DFT results

OH-terminated amorphous Al2O3 (7.2 OH nm⁻²), reaction O-H* + SiCl4 → O-SiCl3* + HCl, 1.11 nm² of surface per supercell; optB88-vdW//r²SCAN+rVV10 (remark: r2SCAN+rVV10 missed its lab check on barriers; a lower path may exist; an adduct forms first, over the path's highest saddle; one patch of a glass that a learned potential made; the slab has a lower form); transition-state energy of an earlier step on adsorption (relative to the separated reactants) -0.55 eV